{"formula": "Au6 cluster on Ru(0001)", "case": "minimum-energy piled-up or vertical arrangement", "xc": "r2SCAN+rVV10", "shortest Au-Au bond length in the cluster [Å]": 2.67, "shortest distance to a surface Ru atom [Å]": 2.65, "qB(cluster) [e]": -1.15, "cluster net spin magnetic moment from Hirshfeld analysis [Bohr magnetons]": 0.0, "adhesion energy relative to the free cluster frozen in its supported geometry (positive = bound) [eV]": 11.79}
{"formula": "α-cristobalite SiO2(101) surface with a single-silanol density of 4.9 nm⁻²", "case": "reaction O-AlMe(OiPr)* + O3 → O-Al(OiPr)(CH2-OOOH)* (oxidant's insertion; following O-H* + AlMe2(OiPr) → O-AlMe(OiPr)* + CH4; the grafted Al is bonded to one O and one OH of the surface), A = 1.63 nm² per surface cell", "xc": "rev-vdW-DF2//r2SCAN+rVV10", "remark": "not checked against measurements", "adsorption energy before reaction, E(adsorbed) − E(separated) [eV]": -0.36, "ΔE_rxn from the separated reactants to the product [eV]": -1.60, "reaction energy ΔE, separated reactants → product, at the most favorable site found [eV]": -2.11}
{"formula": "NbAl3", "sg": "I4/mmm", "case": "(102) surface, axes: 3.8 × 3.8 × 8.6 Å", "xc": "r2SCAN+rVV10//rev-vdW-DF2", "remark": "not checked against measurements", "specific surface energy [J m⁻²]": 2.6}
{"formula": "In-Ga-O in the amorphous phase (In:Ga at. ratio 1:5)", "case": "O atom (bonded to 1 In and 2 Ga at 1.85 to 2.12 Å), quenched sample no. 1, free of defects", "xc": "LAK on r2SCAN geometries", "remark": "such values missed their lab check; a learned potential made the glass", "¹⁷O QCC (C_Q) [MHz]": 5.82}
{"formula": "CoCp2 adsorbed on hydroxylated monoclinic HfO2(-111), with 2.3 terminal OH and 2.3 bridging OH per nm²", "case": "adsorbed as the whole molecule, 0.76 per square nanometre", "xc": "r2SCAN+rVV10", "remark": "not checked against measurements", "E_ads (negative for stable adsorption) [eV]": -1.00}
{"formula": "H-terminated Si(001)-(2×1) stepped surface whose SB step edges are rebonded", "case": "reaction H* + H* → H2(g) (recombinative desorption) at two neighbouring rebonded atoms at a step's foot (Si-H and Si-H), A = 4.73 nm² per surface cell", "xc": "RPBE//r2SCAN+rVV10", "remark": "not checked against measurements", "ΔE_rxn (separated products) [eV]": 2.11, "reaction energy with products still adsorbed [eV]": 2.14, "ΔE_des of the gaseous product [eV]": -0.03}
{"formula": "dissociation of CH2NH2* into CH2* and NH2* on Mo/N-terminated β-Mo2N(001)", "xc": "r2SCAN+rVV10//rev-vdW-DF2", "remark": "the same calculation in rev-vdW-DF2 missed its lab check; the program warned about an electronic state", "activation energy from the adsorbed reactant [eV]": 1.27}
{"formula": "the reaction Al(CH3)3Cl* + RhCl2* → Al(CH3)2Cl* + Rh(CH3)Cl2* on Al/Rh-terminated RhAl(110)", "xc": "harmonic transition-state theory on r2SCAN+rVV10//rev-vdW-DF2", "remark": "the same calculation in rev-vdW-DF2 missed its lab check on barriers; the saddle is only one stage's, and another may be higher; DFT didn't follow the whole path", "log10 of the reverse rate coefficient in s⁻¹ per surface site at 300 °C, for unit coverages of the reacting species": 3.6}
{"formula": "a shorted capacitor of polar (Pca21) HfO2 (001) between Ta-ended TaC(111) electrodes", "case": "8 cation planes thick, rock-salt TaC strained to fit the film, abrupt single-domain model, polarization counted from cubic fluorite", "xc": "PBEsol with a finer k-mesh on r2SCAN+rVV10 geometries", "remark": "the same calculation in r2SCAN+rVV10 missed its lab check; includes any change in the interface's bonding", "ΔΦB for electrons (P away from electrode − P toward electrode) [eV]": -0.56}
{"formula": "reaction Rh(C2H4)2(Cp)* + O* → Rh(cyclo[CCHCHCHCH])(C2H4)2* + OH* on Rh(111)", "xc": "RPBE//rev-vdW-DF2", "remark": "this method puts whole depositions too far uphill", "surface reaction energy ΔE, each adsorbate in its own cell [eV]": -0.62}
{"formula": "gas-phase reaction HfCl4 + SiH3NHSiH3 → Hf(N(SiH3)2)Cl3 + HCl", "case": "second reactant: a molecular model of an imide bridge; surface modeled: silicon nitride", "xc": "ωB97X-D3(BJ)", "r(Hf–N) for the bond formed in the first product [Å]": 2.01, "MBO(Hf–N) for the new bond in the first product": 1.04, "Hirshfeld charge q(Hf) in the first product [e]": 0.66, "H-Cl bond length in the second product (bond formed by the reaction) [Å]": 1.28, "Mayer bond order of the new H-Cl bond in the second product": 0.99}
{"formula": "AlN:Zn,Si (8.33 and 8.33 cat%, respectively), layered hexagonal structure with the layers fixed flat", "case": "in-plane lattice fixed to that of wurtzite (0001) at -2% biaxial strain, one Al40Zn4Si4N48 special quasirandom structure", "xc": "DFT (PBEsol)", "remark": "not checked against measurements", "a [Å]": 3.047, "lattice constant c [Å]": 4.625}